{"formula": "amorphous SiO2 with 4.1 OH per nm²", "case": "those unreacted O-H bonds that were held in place (2 per cell) around the step O-H* + O-Ru(EtCp)* → (O)2Ru* + EtCpH (earlier: Ru(EtCp)(dmpd) binds at O-H and loses dmpd as Hdmpd; dmpd = 2,4-dimethylpentadienyl), 1.5 nm² cell", "xc": "finite-field PBEsol", "remark": "not checked against measurements; one small patch, and a learned potential made the glass; the product may have lower forms; each bond is taken as a local mode", "total IR intensity of their stretching modes after the reaction step (electric field normal to the surface) [km/mol]": 58}